Computed values

InN (space group P6₃mc), pure edge threading dislocation with b = 1/3⟨11-20⟩, Burgers vector 1/3⟨11-20⟩, line along [0001], glide plane (1-100), core structure: 4 ring, dipole array with cores 20 Å apart
functional: r²SCAN
remark: not checked against measurements; the cell has little or no gap, so it may not be converged
dislocation core energy per unit length (core radius rc = b): 0.718 eV/Å
total dislocation energy per unit length, core plus elastic: 1.630 eV/Å